Calculated properties

* wurtzite gallium mononitride in P63mc, Mg-vacancy pair (MgGa–VGa), M_tot = 3 μ_B at q = -1, M_tot = 2 μ_B at q = -2: r2SCAN (remark: the spin is unsure; the pair isn't bound at some charges; such barriers missed their lab check, and real ones can be far lower) Marcus electron-capture barrier, q = -1 0.38 eV, hole capture barrier from Marcus theory (initial charge state -2) 0.51 eV
* alpha-quartz silicon(IV) oxide in P3221, C-Hf pair (CO–HfSi), lowest-energy configuration for each charge state: DD-r2SCAN (remark: the pair may not be bound; the supercell may bias an open shell's anisotropy; not checked against measurements) lowest eigenvalue of the elastic dipole tensor in charge state 0 (positive for lattice expansion) 0.1 eV, P2 (q = 0), elastic dipole tensor eigenvalue with P1 ≤ P2 ≤ P3 (positive for expansion) 6.4 eV, highest principal component of the elastic dipole tensor, P_max (charge state 0, positive for expansion of the host) 14.8 eV